First-principles data

Task: estimate the DFT-HSE06 result for Ba3 S2 Se1 in P-3m1.
Answer: V/N 34.1 Å^3/atom

Q: What does DFT-PBEsol give for alpha2-Ti3Al?
A: The logarithmic average phonon frequency ω_log is 21.9 meV and the electron–phonon coupling constant times mean square phonon energy is 125 meV².

When CuGaTe2 (I-42d) is measured, the band gap is 1.23 eV (chalcopyrite).
Q: What does DD-r2SCANH with spin-orbit coupling give for chalcopyrite CuGaTe2?
A: The computed energy gap is 0.99 eV.

Q: What does DFT-r2SCAN give for LuCuAl in P-62m?
A: The ΔEf is -0.49 eV atom⁻¹.

Task: estimate the DFT-r2SCAN result for Al3 N1 O3 in R-3m.
Answer: V/N 9.1 Å^3/atom

Q: What does DFT-PBEsol give for SrPtH3 in I4/mcm?
A: The logarithmic average phonon frequency ω_log is 34.6 meV, the London magnetic penetration depth of the defect-free crystal is 49 nm, the coherence length ξ of the defect-free superconductor is 924 nm, the relative spread of the superconducting gap Δk across the Fermi surface is 61 % and the electron–phonon coupling constant times mean square phonon energy is 2916 meV².

Task: estimate the PBEsol, for the best-conducting or the mean polarisation result for Ga1 Mg2 Pd1 in P63/mmc (wavelength: 633, thickness: 10).
Answer: energy of the first plasmon for the polarisation of highest conductivity or averaged over polarisations 13.56 eV

Q: What does DFT-r2SCAN give for B1 C1 Mg1 in P-6m2?
A: The ΔEf is -0.01 eV atom⁻¹.

Task: estimate the DFT-r2SCAN result for BaCd2P2 in P-3m1.
Answer: high-frequency dielectric constant ε∞ (r2SCAN) 10.15

Q: What does DFT-HSE06 give for RbTl2BSe3 in P213?
A: The computed energy gap is 2.42 eV.

Task: estimate the a calculation of effective masses (r2SCAN on HSE06's structure, without spin-orbit coupling) result for ringwoodite (Mg2SiO4).
Answer: minimum eigenvalue of the hole effective-mass tensor 4.26 mₑ, maximum eigenvalue of the hole effective-mass tensor 4.26 mₑ, separation ΔE between the top valence band and the next lower band at the hole band edge 0.06 eV, minimum interband spacing to the next-higher band over near-edge electron states 1.89 eV and closest approach in energy of the top valence band to the next lower band around the VBM 0.00 eV

Task: estimate the DFT-PBEsol result for HfTi2O in Cmmm.
Answer: αK_T (PBEsol, 300 K) 3.71 MPa/K

Task: estimate the Boltzmann transport at a constant relaxation time (r2SCAN's bands fitted to HSE06's, with spin-orbit coupling) result for Cs1 O2 Sb1 in C2/c (temperature: 300, bands: hse06, doping: 19).
Answer: thermoelectric power from the band structure alone for 10¹⁹ holes/cm³ at 300 K 521 μV K⁻¹, conductivity mass of holes (p = 10¹⁹ cm⁻³, T = 300 K) 2.93 mₑ, Nv*K* for 10¹⁹ holes/cm³ at T = 300 K 2.7, p-type power factor maximised over carrier concentration at 300 K for a 10 fs scattering time 16.6 μW/(cm K²), p-type PF_max (best axis, 300 K, τ = 10 fs) 46.6 μW/(cm K²) and p-type PF_best/PF_worst at 300 K and the optimal doping for the best axis 34.8

Q: What does DFT-HSE06 give for F6 Fr2 Na1 Y1 in Fm-3m?
A: The ε∞ is 2.24, the lowest optical phonon frequency at Γ is 53 cm-1 and the highest zone-centre phonon wavenumber with the longitudinal-optical (LO) correction is 450 cm-1.

Q: What does Boltzmann equation in PET-MAD, on a structure that the potential relaxed and DFT didn't give for Os1 P1 Sb1 in P2/m (temperature: 300)?
A: The relative coherence contribution to the lattice thermal conductivity at 300 K (BTE, machine-learned potential) is 1 %, the proportion of heat-carrying phonon scattering due to 4-phonon interactions at 300 K (Peierls-Boltzmann equation, machine-learning force field) is 3 % and the κ-weighted median phonon MFP (MLIP, BTE, 300 K) is 57.5 nm.

Task: estimate the DFT-r2SCAN result for MgNH in P4/nmm.
Answer: ΔEf -0.72 eV atom⁻¹